formula; space group; system; method; calculated minimum direct band gap [eV]; measured
CdS; P63mc; on the lattice of CdSe; hybrid DFT (HSE06); 1.935; unstrained CdS (P63mc): band gap = 2.4 eV (295 K)